Computed values

A C atom (bonded to O and Cr; one of 5 alike) of intact adsorbed Cr(CO)6 on hydroxylated monoclinic HfO2(-111), with 2.3 terminal OH and 2.3 bridging OH per nm² (coverage 0.76 per nm²) was studied in r²SCAN on r²SCAN+rVV10 geometries (remark: a bond of the surface opens; less sure, as electrons probably drifted into a level that the hole pulls down), where its Bader charge on C in the core-hole state, including the charge of the hole equals 0.31 e and its Bader electron gain ΔN of the adsorbate in response to core ionization (overestimates the transferred charge) equals 0.17.
Within r²SCAN on HSE06 geometries, a substitutional Hf impurity at the Si site neighboring a substitutional Ge impurity at the Si site (Hf_Si–Ge_Si) in alpha-quartz O2Si (charge -1, spin 1/2, about C1 symmetry, nucleus: Ge with 4 O at 1.79 to 1.96 Å, part of the defect and with the most spin) (remark: a lower, rearranged state exists) is found to have a nuclear quadrupole coupling constant CQ of ⁷³Ge of 40.5 MHz and a N↑ − N↓ in the atom's Voronoi cell of 0.528 electrons.
the loss of one H atom from adsorbed (CH3)2NNH2 to the Ir(111) surface, leaving CH3N(CH2)NH2* and H*, at a chlorine precoverage of 7.8 atoms per nm² (1.03 nm² cell) was studied in RPBE//rev-vdW-DF2 (remark: the search may have missed a lower arrangement of the layer), where its transition-state destabilisation relative to the clean surface, both energies referenced to the gas (positive = less stable) equals 1.36 eV.
gaseous SnMe(OH) (name: hydroxo(methyl)tin) was studied in G0W0@ωB97X-D3(BJ)//ωB97X-D3(BJ) (remark: not checked against measurements), where its binding energy of occupied level 2 counted down from the HOMO, degenerate levels counted once equals 11.2 eV, its binding energy of occupied level 3 counted down from the HOMO, degenerate levels counted once equals 11.4 eV, its binding energy of occupied level 4 counted down from the HOMO, degenerate levels counted once equals 13.6 eV, its binding energy of occupied level 5 counted down from the HOMO, degenerate levels counted once equals 13.9 eV, its binding energy of occupied level 6 counted down from the HOMO, degenerate levels counted once equals 14.0 eV and its binding energy of occupied level 7 counted down from the HOMO, degenerate levels counted once equals 16.4 eV.
Al(C2H5)3 on the (001) face of Al/Cu-terminated η2-CuAl in the b < c < a setting was studied in detailed balance with unit sticking on optB88-vdW//rev-vdW-DF2 (remark: the same calculation in rev-vdW-DF2 missed its lab check on binding energies; some starts fell apart, so it may be short-lived), where its log10(k_des/s⁻¹) at 200 °C equals 2.7, its log10(k_des/s⁻¹) at 300 °C equals 5.4 and its log10(k_des/s⁻¹) at 400 °C equals 7.3.
Na on Si's site in Si2CN4 in Aea2 was studied in r²SCAN with HSE06 band edges (remark: an unsure finite-size correction; such peaks were too low in GaN), where its PL band maximum ħω_max for radiative capture of a CBM electron in charge state -2 equals 2.14 eV.
Zn/W co-substituted Hf0.5Zr0.5O2 (monoclinic, P21/c) with cation fractions of 6.25% and 6.25%, respectively (stress-free, one quasi-random Hf14Zr14Zn2W2O64 cell) was studied in r²SCAN+rVV10, where its ρ equals 8.015 g/cm3 and its effective polar phonon wavenumber equals 335 cm^-1.
Within CCSD(T)//ωB97X-D3(BJ), TaCl4⁻ formation through loss of neutral NH2 in DEA to gaseous TaCl4(NH2) (remark: not checked against measurements; a ground state's spin is unsure) is found to have a thermochemical threshold at 0 K of 1.85 eV.
Within LAK on r²SCAN geometries, an In atom (neighbours O at 2.05, 2.10, 2.13, 2.18 and 2.19 Å; nearest metal Zn at 2.99 Å; 4.66 Å from the defect) at an O vacancy holding one H (charge 0; as H on metal; the missing O was bonded to 2 In and 1 Ga; nearest metals Ga at 1.9 Å, In at 2.3 Å, In at 2.4 Å, In at 2.9 Å and Ga at 3.2 Å) in amorphous InGaZnO4 of low density (5.24 g/cm³) (remark: not checked against measurements; a learned potential made the glass; the isotropic part lacks core polarization; this form is never the stable one in HSE06) is found to have an isotropic hyperfine interaction with the indium-115 nucleus of 79.0 MHz, a smallest-magnitude eigenvalue of the In-115 hyperfine matrix of 77.0 MHz, an intermediate-magnitude principal value of the ¹¹⁵In hyperfine tensor of 78.0 MHz and a ¹¹⁵In hyperfine interaction along the principal axis of strongest coupling of 81.0 MHz.
An O atom (bonded to 1 In, 1 Ga and 1 Zn; to 2 Ga and 1 Zn without the defect; 2.23 Å from the defect) at interstitial H (charge -1; as H on metal; nearest metals Ga at 1.6 Å, Ga at 1.9 Å, Zn at 3.1 Å, In at 3.1 Å and Ga at 3.4 Å) in a-InGaZnO (In:Ga:Zn = 2:1:2) was studied in r²SCAN (remark: such values missed their lab check; a learned potential made the glass; usually not the lowest form at this charge; includes a lasting rearrangement of the glass), where its electric quadrupole coupling constant C_Q of the O-17 nucleus equals 5.21 MHz and its EFG asymmetry parameter η equals 0.23.
An O atom (neighbours Ga at 1.82 Å (which has 4 O), Ga at 1.94 Å (5 O), Ga at 1.96 Å (5 O); 2.17 Å from the defect) at an O vacancy (charge +2; the missing O was bonded to 2 In and 1 Ga; nearest metals Ga at 2.1 Å, In at 2.2 Å, In at 2.4 Å, Ga at 2.9 Å and Ga at 3.4 Å) in a-In-Ga-O (cation ratio In:Ga = 1:2) was studied in r²SCAN (remark: such values missed their lab check; a learned potential made the glass), where its electric quadrupole coupling constant C_Q of the O-17 nucleus equals 5.05 MHz and its EFG asymmetry parameter η equals 0.73.
Within rev-vdW-DF2, an ordered monolayer of the alcohol C18H38O (R-OH → RO* + H*, R = octadecyl, H* on a surface anion) on clean (10-10) facet of AlN (3.24 molecules per nm², 1 per cell) (remark: not checked against measurements) is found to have a per-molecule reaction energy ΔEr (from the uncoated surface and gaseous reactant, ΔEr < 0 favorable) of -4.56 eV and a reaction energy per unit area relative to the uncoated surface and gas-phase molecules (negative = favorable) of -14.8 eV/nm².
Within LAK on r²SCAN geometries, an O atom (bonded to 1 In and 2 Ga at 1.86 to 2.09 Å) in a-InGaZnO (In:Ga:Zn = 1:3:6) (defect-free, quenched sample 7) (remark: such values missed their lab check; a learned potential made the glass) is found to have an electric quadrupole coupling constant C_Q of the O-17 nucleus of 5.27 MHz.
Within rev-vdW-DF2, chd adsorbed on Ru(0001) precovered with 1.3 hfac per nm² (1.59 nm² cell, chd: 1,3-cyclohexadiene, hfac: hexafluoroacetylacetonate) (remark: this method missed its lab check on clean surfaces; the clean surface's cell may differ in width) is found to have a ΔE_ads relative to the clean surface (positive = weaker adsorption) of -0.27 eV.
A recoiling Sb atom in AlSb in F-43m, no. 216 (bonded to 4 Al, 144-atom cell at 0 K, kicked about 3° off [100], 52° from pointing at a bonded neighbour, on a line that passes 2.0 Å from the Al atom 4.7 Å ahead) was studied in r²SCAN molecular dynamics, where its highest kinetic energy reached by any atom except the primary knock-on atom after a recoil of 6.91 eV equals 0.5 eV, its highest kinetic energy reached by any atom except the primary knock-on atom after a recoil of 8.29 eV equals 0.9 eV, its highest kinetic energy reached by any atom except the primary knock-on atom after a recoil of 9.95 eV equals 1.2 eV, its highest kinetic energy reached by any atom except the primary knock-on atom after a recoil of 11.9 eV equals 0.7 eV, its highest kinetic energy reached by any atom except the primary knock-on atom after a recoil of 13.1 eV equals 0.7 eV and its highest kinetic energy reached by any atom except the primary knock-on atom after a recoil of 14.3 eV equals 1.4 eV.
The reaction Ge-Se + CH3OH → Ge-OCH3 + H-Se of one molecule with one Ge-Se bond in amorphous GeSe (at one 2.58 Å bond picked as typical, with the attacked Ge bonded to 2 Se and 1 Ge, and the leaving Se to 3 Ge at angles of 92° and 93° to the bond) was studied in r²SCAN on r²SCAN+rVV10 geometries (remark: not checked against measurements; a learned potential made the glass; includes a lasting rearrangement of the glass), where its E(pre-reaction complex) − E(empty glass) − E(free molecule) equals 0.40 eV.
A substitutional S impurity at the C site neighboring a substitutional Ge impurity at the Si site (S_C–Ge_Si) in 4H-CSi (on the hexagonal site of C and the hexagonal site of Si, net spin 1 μB at charge +1 and 0 μB at charge 0) was studied in HSE06 (remark: the pair isn't bound at some charges; such values missed their lab check), where its emission linewidth at 0 K for hole capture by the 0 charge state equals 0.48 eV.
the reaction Cu(Me-amd)* → Cu(CH3NC(CH3)NCH2)* + H* on Al-terminated θ-CuAl2(001) precovered with 6.8 CH3 per nm² (1.46 nm² cell, Me-amd: N,N'-dimethylacetamidinate) was studied in harmonic transition-state theory on RPBE//rev-vdW-DF2 (remark: the surface itself rearranges; the layer rearranges into a higher form than its reference, and a lower one may exist; may be too fast, as any rise to the separated fragments isn't counted), where its log10 of the forward rate coefficient in s⁻¹ at 200 °C equals -3.5, its log10 of the forward rate coefficient in s⁻¹ at 300 °C equals -0.6, its log10 of the forward rate coefficient in s⁻¹ at 400 °C equals 1.5 and its log10 of the reactive sticking coefficient at 300 °C, neglecting site blocking by the layer equals -9.1.
the SiH2F adsorbate on a Ni/Si-terminated NiSi(010) slab (bulk axes b < a < c) was studied in RPBE//rev-vdW-DF2 (remark: the same calculation in rev-vdW-DF2 missed its lab check; a bond is so stretched that an adsorbate may be little more than its pieces; some starts fell apart, so it may be short-lived), where its energy of formation from HF(g), SiH4(g) and H2(g) equals -1.50 eV.
Within HISS, a vacant O site (Va_O) in theta-Al2O3 (on the O site with 3 Al neighbours at a mean 1.79 Å, net spin 0 μB at charge 0 and 1 μB at charge -1) (remark: such barriers missed their lab check, and real ones can be far lower) is found to have a classical electron trapping barrier from configuration-coordinate potential energy curves, defect charge 0 before capture of 0.13 eV and a Marcus-theory energy barrier to electron capture, initial charge 0 of 0.12 eV.
Within optB88-vdW on rev-vdW-DF2 geometries, an ordered monolayer of the phosphonic acid C7H9O3P (R-PO(OH)2 → RPO3H* + ½ H2, R = benzyl) on bare Ni(111) (3.85 molecules per nm², 2 per cell) (remark: not checked against measurements) is found to have a per-molecule reaction energy ΔEr (from the uncoated surface and gaseous reactant, ΔEr < 0 favorable) of -2.11 eV.
Within PBEsol, Cd-substituted perovskite CaTiO3 (1 Cd on Ca sites per 8 formula units) (stress-free, space group Pm, pseudocubic axes a ≤ b ≤ c) (remark: not checked against measurements; the perovskite cell's tilts and polarity may come from its cation order; the cell is polar, so this may be a frozen ferroelectric's response; includes local shifts around the defects) is found to have an ionic polarisation using formal charges of 11.6 μC/cm².
Within RPBE, a 6-atom Pd cluster on θ-TaN(0001) terminated by one monolayer of NH in the next N positions (lowest form found, unreacted with the surface) (remark: the same calculation in r2SCAN+rVV10 missed its lab check; a larger cell may hold a lower, longer shape; rests on an intact structure that is metastable against reacting with the surface; an idealized termination) is found to have a fragmentation energy, N → 4 + 2 atoms, both fragments adsorbed of 2.39 eV.
The reaction Zr(NMe2)2* + F* + Ga(NMe2)3(g) → Zr(NMe2)3* + GaF(NMe2)2(g) at a top Zr atom (originally bonded to 6 F) on amorphous ZrF4 (1.39 nm² cell) was studied in HSE06-D3(BJ)//r²SCAN+rVV10 (remark: not checked against measurements; a state may be metastable; one site of one small amorphous model), where its ΔE_rxn for the ligand-uptake step equals 0.48 eV.